Simulation summary

1. Cs9Cr7O24 (R3): r²SCAN+U theoretical density 3.75 g/cm^3, ΔE vs. competing phases 19 meV/atom